Calculated properties

crystal	space group	case	functional	remark	result
InAlBP3	Cm	+2.4% uniaxial strain along [010]	WC	-	E_strain 4.123 meV atom⁻¹; uniaxial stress (tension positive) 3.042 GPa
SiC	Imm2, #44	+0.75% equibiaxial strain in (010)	GFN1-xTB (tight binding)	-	E_strain 1.671 meV atom⁻¹; avg. in-plane stress (+ = tension) 3.049 GPa
Eu2FeH6	Fm-3m, #225	+1% equibiaxial strain in (001)	MACE-MPA-0 (machine-learned potential)	-	E_strain 0.906 meV atom⁻¹; avg. in-plane stress (+ = tension) 1.365 GPa
AcHgO6I	P312	+2% biaxial strain in the (10-10) plane	r2SCAN	-	E_strain 4.432 meV atom⁻¹; avg. in-plane stress (+ = tension) 2.244 GPa
Ba2MgS2Br2	I4/mmm	+2% biaxial strain in the (100) plane	PET-OMat-S (machine-learned potential)	-	E_strain 4.737 meV atom⁻¹; avg. in-plane stress (+ = tension) 1.207 GPa
Ba2RuInO6	Fm-3m, #225	+0.5% equibiaxial strain in (111)	SevenNet-0 (machine-learned potential)	not the ground state	E_strain 0.518 meV atom⁻¹; avg. in-plane stress (+ = tension) 1.144 GPa
chalcopyrite CdSiP2	-	uniaxial strain ε = +1% along [100]	PBEsol	-	E_strain 0.511 meV atom⁻¹; uniaxial stress (tension positive) 0.790 GPa
Ga2S2Se	Cc	-3% biaxial strain in the (001) plane, other dimensions held	Hartree-Fock	-	E_strain 11.08 meV atom⁻¹; avg. in-plane stress (+ = tension) -2.493 GPa